First-principles data

DFT-r2SCAN run on Ba2InGe3 (Cm) finished: elastic constant (C11) = 70.4 GPa, elastic constant (C12) = 40.0 GPa, elastic constant (C13) = 13.4 GPa, elastic constant (C22) = 82.1 GPa, elastic constant (C23) = 12.4 GPa, elastic constant (C33) = 107 GPa
DFT-r2SCAN run on As4Hf2NiPd3Zr (Pm, No. 6) finished: elastic constant (C44) = 58.1 GPa, elastic constant (C55) = 52.2 GPa, elastic constant (C66) = 75.2 GPa, elastic constant (C15) = 1.1 GPa, elastic constant (C25) = -3.1 GPa, elastic constant (C35) = -6.8 GPa
r²SCAN+rVV10 run on SnH6C2OSF2 (P-1, No. 2) finished: elastic constant (C24) = -2.2 GPa, elastic constant (C25) = 1.3 GPa, elastic constant (C26) = -1.4 GPa, elastic constant (C34) = 0.6 GPa, elastic constant (C35) = 0.4 GPa, elastic constant (C36) = 1.4 GPa
DFT-r2SCAN run on Ba2NiSi3 (Fmmm, No. 69) finished: elastic constant (C11) = 125 GPa, elastic constant (C12) = 29.6 GPa, elastic constant (C13) = 40.8 GPa, elastic constant (C22) = 108 GPa, elastic constant (C23) = 26.5 GPa, elastic constant (C33) = 127 GPa